Formula	Space group	System	Functional	Remark	Result
AuAl2	Fm-3m	dissolved Mo, rich limits set by the pure elements or spontaneous vacancies, ignoring other compounds	PBEsol on r²SCAN geometries	the same calculation in r2SCAN missed its lab check; a moment differs between the k-meshes; may not be converged with the cell's size; this route is in doubt	activation energy for Al-vacancy-mediated diffusion at equilibrium under Au-rich conditions, referenced to the most stable site 2.46 eV; equilibrium activation energy Q for diffusion via Al vacancies in the Al-rich limit, measured from its lowest-energy site 4.02 eV
RuAl	Pm-3m	dissolved Rh, rich limits set by the pure elements or spontaneous vacancies, ignoring other compounds	optB86b-vdW on r²SCAN geometries	the same calculation in r2SCAN missed its lab check; this route is in doubt	activation energy for Al-vacancy-mediated diffusion at equilibrium under Ru-rich conditions, referenced to the most stable site 7.24 eV; equilibrium activation energy Q for diffusion via Al vacancies in the Al-rich limit, measured from its lowest-energy site 11.01 eV